At the PW91 level, a neutral carbon-site vacancy in trigonal TaNbC (P3m1, No. 156) (27 atoms/cell) shows a density of states within about 0.4 eV of the Fermi level of 0.496 states/eV per atom.

According to vdW-DF-C09, Co substituting for V in Ti2VN3 (I4/mmm) (1 in 5) has a density of states within about 0.4 eV of the Fermi level of 0.563 states/eV per atom.

According to PBEsol, a neutral chromium-site vacancy (site 3 of 3) in rhombohedral Cr$_2$Se$_3$ (R$\bar{3}$, No. 148) (30 atoms/cell) has a density of states within about 0.4 eV of the Fermi level of 0.447 states/eV per atom, a spin polarisation near the Fermi level of -2.29 %, a net spin moment of the cell of 1.057 μB and a largest spin moment on one atom of 2.665 μB.

At the PBEsol level, orthorhombic HfTi$_3$ (Imm2, No. 44) shows a density of states within about 0.4 eV of the Fermi level of 1.192 states/eV per atom, a Drude plasma energy (mean over directions) of 3.784 eV, a resistivity times mean free path, ρλ (mean over directions) of 12.03 10⁻¹⁶ Ω m² and an energy of mixing from Hf and Ti in the P63/mmc structure of 34.48 meV/atom.

According to optB88-vdW, PdTeSe (P3m1) has a density of states within about 0.4 eV of the Fermi level of 0.474 states/eV per atom.

According to PBEsol, orthorhombic Mg$_3$Cu$_5$ (C222, No. 21) has a density of states within about 0.4 eV of the Fermi level of 0.305 states/eV per atom.

According to PBEsol, a substitutional ruthenium impurity at the cobalt site in cubic MoCoSi (F$\bar{4}$3m, No. 216) (Ru doping level: 12.5%) (remark: doubtful) has a density of states within about 0.4 eV of the Fermi level of 0.913 states/eV per atom and a spin polarisation near the Fermi level of 18.29 %.

According to optB88-vdW, monoclinic Ni$_3$Cd$_3$S$_4$ (Pm, No. 6) (remark: doubtful) has a density of states within about 0.4 eV of the Fermi level of 0.355 states/eV per atom.

According to LDA, MnP-type PtSi (at a (001) biaxial strain of -2%) has a density of states within about 0.4 eV of the Fermi level of 0.243 states/eV per atom.

According to RPBE, a substitutional carbon impurity at the phosphorus site in rock-salt InP (substitution level 1/16) has a density of states within about 0.4 eV of the Fermi level of 0.403 states/eV per atom.

At the PBE level, monoclinic HfTa$_2$Nb$_2$C$_5$ (Cm, No. 8) shows a density of states within about 0.4 eV of the Fermi level of 0.313 states/eV per atom.

According to optB88-vdW, a neutral aluminum-site vacancy (next to 2 Al, 4 Ga and 6 Ti) in tetragonal TiGaAl (I4$_1$md, No. 109) (24 atoms/cell) (remark: doubtful: the average over energy may be far from the value at the Fermi level itself, and can even change the other way) has a density of states within about 0.4 eV of the Fermi level of 0.486 states/eV per atom.

At the PBEsol level, rhombohedral ZrTiN$_2$ (R$\bar{3}$m, No. 166) shows a density of states within about 0.4 eV of the Fermi level of 0.381 states/eV per atom.

At the rev-vdW-DF2 level, a neutral aluminum-site vacancy in CaF2-type PtAl$_2$ (48 atoms/cell) shows a density of states within about 0.4 eV of the Fermi level of 0.384 states/eV per atom.

According to r2SCAN, tetragonal CoNiPt$_2$ (I4/mmm, No. 139) has a density of states within about 0.4 eV of the Fermi level of 0.939 states/eV per atom, a spin polarisation near the Fermi level of -66.87 % and a largest spin moment on one atom of 2.283 μB.

At the r²SCAN+rVV10 level, monoclinic Pt$_2$SSe$_2$Te (Pm, No. 6) shows a density of states within about 0.4 eV of the Fermi level of 0.241 states/eV per atom.

At the MS2 level, orthorhombic GaAlNAs (Pmm2, No. 25) shows a density of states within about 0.4 eV of the Fermi level of 0.135 states/eV per atom.

At the PBE level, a substitutional phosphorus impurity at the carbon site in Zr$_2$CS MAX phase (substitution level 1/8) shows a density of states within about 0.4 eV of the Fermi level of 0.260 states/eV per atom.

At the LDA (VWN) level, C15 YIr$_2$ shows a density of states within about 0.4 eV of the Fermi level of 0.768 states/eV per atom.

According to PBE, a neutral titanium-on-tungsten antisite defect in tetragonal TiWAl$_6$ (P4/mmm, No. 123) (32 atoms/cell) has a density of states within about 0.4 eV of the Fermi level of 0.333 states/eV per atom.

According to PBE, monoclinic Au$_2$PTe$_3$I$_2$ (Pm, No. 6) has a density of states within about 0.4 eV of the Fermi level of 0.339 states/eV per atom.

At the r2SCAN level, hexagonal TaSTe (P$\bar{6}$m2, No. 187) (remark: doubtful) shows a density of states within about 0.4 eV of the Fermi level of 0.798 states/eV per atom.

According to PBE, cubic SrIrP (P2$_1$3, No. 198) has a density of states within about 0.4 eV of the Fermi level of 0.241 states/eV per atom.

According to r2SCAN, a neutral titanium-site vacancy (site 1 of 3) in monoclinic ZrTi$_3$Si$_3$Ge (Pm, No. 6) (32 atoms/cell) has a density of states within about 0.4 eV of the Fermi level of 0.435 states/eV per atom.

At the PBEsol level, a substitutional silicon impurity at the aluminum site (next to 1 Cu and 3 Pt) in trigonal PtCu$_2$Al$_6$ (P$\bar{3}$m1, No. 164) (Si doping level: 16.7%) shows a density of states within about 0.4 eV of the Fermi level of 0.286 states/eV per atom.

At the PBE level, a substitutional bismuth impurity at the silicon site (site 3 of 5) in trigonal PbSi$_5$Ge$_6$ (P3m1, No. 156) (Bi doping level: 6.67%) shows a density of states within about 0.4 eV of the Fermi level of 0.164 states/eV per atom.

According to revPBE, monoclinic TiGeSi (P2, No. 3) has a density of states within about 0.4 eV of the Fermi level of 0.383 states/eV per atom.

According to PBEsol, a neutral Si vacancy (site 3 of 5) in Ge2Si5C (Pm) (32-atom cell) has a density of states within about 0.4 eV of the Fermi level of 0.232 states/eV per atom.

According to LDA, monoclinic Zr$_2$NbCN$_2$ (Cm, No. 8) has a density of states within about 0.4 eV of the Fermi level of 0.478 states/eV per atom.

At the SCAN level, cubic NaAu (Pm$\bar{3}$m, No. 221) shows a density of states within about 0.4 eV of the Fermi level of 0.154 states/eV per atom and an energy of mixing from Au and Na in the Im-3m structure of -344.8 meV/atom.

According to PBE, a substitutional titanium impurity at the scandium site in monoclinic ScNb$_3$Re$_2$ (Cm, No. 8) (substitution level 1/6) has a density of states within about 0.4 eV of the Fermi level of 0.598 states/eV per atom.

At the PBEsol level, a substitutional chlorine impurity at the carbon site in tetragonal Zr$_2$CN (P4/mmm, No. 123) (substitution level 1/8) shows a density of states within about 0.4 eV of the Fermi level of 0.294 states/eV per atom.